Simulation summary

When Ag3Nb4O12 in Im-3 is calculated with r2SCAN meta-GGA, the formation energy is -2.15 eV per atom.
When a (0001) slab of CuGe10MoTe8Se4 in P3m1, trigonal is calculated with r2SCAN+rVV10 (remark: may be polar), the surface energy is 0.45 J/m².
We ran DFT (PBEsol) on Fe2GeO5 in Pnma, orthorhombic and found that its formation energy is -1.37 eV per atom.
When NiSe2O7 in P-1, triclinic is calculated with r2SCAN+U+rVV10, the largest atomic moment is 1.72 μB, the magnetisation is 0.00 T and the lead of parallel spins over the best other order is -7 meV per magnetic atom.
When the (010) surface of Cu2Al in Cmcm (slab: large) is calculated with r2SCAN meta-GGA, the adsorption energy of Cl by r2SCAN is -1.14 eV.
Experimentally, LiVO3 (monoclinic, C2/c) has a density of 3.0005 g/cm³. When LiVO3 in P2_1/c, monoclinic is calculated with r2SCAN+U, the density is 3.01 g/cm³ and the energy above competing phases is -6 meV/atom.
When Zn15Ni13Co2O30(OH)2 in Cm, monoclinic is calculated with r2SCAN+U, the net magnetic moment is 0.00 μB per atom.
We ran r2SCAN meta-GGA on DyRuSi2 in Cmcm and found that its shear modulus is 75 GPa and its Young's modulus is 189 GPa.